Computed values

Crystal & Functional & Remark & Result \\
\hline
the gas-phase insertion NbCl5 + SiHCl → Nb(SiHCl2)Cl4 & PW6B95-D3(BJ)//ωB97X-D3(BJ) & the same calculation in ωB97M-V missed its lab check on transition metals' reaction enthalpies; an atom bridges the metal and another atom in the product & enthalpy of reaction at 298 K -198.0 kJ/mol \\
ligand redistribution Hf(CH3)3F(g) + Al(CH3)3(g) → Hf(CH3)4(g) + Al(CH3)2F(g) & PW6B95-D3(BJ)//ωB97X-D3(BJ) & not checked against measurements & enthalpy of reaction at 298 K 38.2 kJ/mol \\
protonolysis reaction RhCl3 + CH3CH(CH3)OH → Rh(CH3CH(CH3)O)Cl2 + HCl in the gas phase & ωB97M-V//ωB97X-D3(BJ) & this method missed its lab check on transition metals' reaction enthalpies; a ground state's spin is unsure & enthalpy of reaction at 298 K 8.5 kJ/mol; ΔG_rxn (100 °C, 1 bar) 22.0 kJ/mol; ΔG_rxn (200 °C, 1 bar) 25.9 kJ/mol; ΔG_rxn (300 °C, 1 bar) 29.7 kJ/mol; ΔG_rxn (400 °C, 1 bar) 33.6 kJ/mol \\
the gas-phase abstraction CuI + SiCl3 → Cu + SiCl3I & r2SCAN-D4//ωB97X-D3(BJ) & the same calculation in ωB97M-V missed its lab check on transition metals' reaction enthalpies & enthalpy of reaction at 298 K -16.6 kJ/mol \\